[PBE0-D3(BJ)//ωB97X-D3(BJ)] cleavage of the CF–F bond in gas-phase CF2 (remark: not checked against measurements): BDE at 0 K = 5.24 eV
[rev-vdW-DF2//r²SCAN+rVV10] Ru(s) [P63/mmc], etch reaction Ru(s) + 2 HCl(g) + PMe3(g) → RuCl2(PMe3)(g) + H2(g) (remark: only r2SCAN+rVV10 has a lab check's verdict; another spin state is close in energy): overall reaction energy, normalized per atom removed = 1.27 eV
[DFT-HSE06] low quartz (silica), substitutional C impurity at the O site, charge -1, spin 1/2, about C1 symmetry, nucleus: Si with 3 O at 1.65 to 1.66 Å and 1 C at 1.74 Å, 1.74 Å from the atom with the most spin: N↑ − N↓ in the atom's Voronoi cell = 0.042 electrons, integrated s spin density inside the atomic PAW sphere = -0.005 electrons, PAW-sphere p spin population of the atom = 0.003 electrons, integrated d spin density inside the atomic PAW sphere = 0.015 electrons
[B2GP-PLYP-D3(BJ)//ωB97X-D3(BJ)] gas-phase dissociative electron attachment e⁻ + LaCl2(OiPr) → LaCl(OiPr) + Cl⁻ (remark: not checked against measurements): thermodynamic threshold energy at 0 K = 1.72 eV